Computed values

YZr₂Pt₉ in P4/mmm by vdW-DF3-opt1 → N(E) within ~0.4 eV of E_F 0.361 states/eV per atom
NbAu₂ in P6/mmm, Mo_{Nb} center, 1 in every 9 substituted by r2SCAN → N(E) within ~0.4 eV of E_F 0.414 states/eV per atom
TaPd₂ in Immm, Pb_{Ta} center, 1 in every 9 substituted by LDA → N(E) within ~0.4 eV of E_F 0.605 states/eV per atom
PtSbS in P213, neutral S-on-Pt antisite, 24-atom cell by PBEsol → N(E) within ~0.4 eV of E_F 0.439 states/eV per atom
Ta₃V₅Mo₄Os₄ in P-43m by r2SCAN → N(E) within ~0.4 eV of E_F 0.444 states/eV per atom, enthalpy of mixing ΔH_mix from the Fm-3m end members Ta₂MoOs and V₂MoOs 43.97 meV per atom
Ti₄V₉ in R-3m, Va_{Ti}⁰ center (16-fold site), 52-atom supercell by PBEsol → N(E) within ~0.4 eV of E_F 1.516 states/eV per atom
MAX-phase Ta₂GaC, Li_{Ga} center, 1 in every 8 substituted by PBEsol → N(E) within ~0.4 eV of E_F 0.346 states/eV per atom
Sc₂ZnAl in P4/mmm by OFR2 → N(E) within ~0.4 eV of E_F 0.605 states/eV per atom
Hf₄Se₅Te₃ in Pm by rVV10 → N(E) within ~0.4 eV of E_F 0.167 states/eV per atom
Nb, As_{Nb} center, 6.25% As doping by TM → N(E) within ~0.4 eV of E_F 1.167 states/eV per atom
In₃GaAl₂N₄P₂ in C2 by HSE06 → N(E) within ~0.4 eV of E_F 0.046 states/eV per atom
Ti₄CO in I4₁md by PBEsol → N(E) within ~0.4 eV of E_F 0.515 states/eV per atom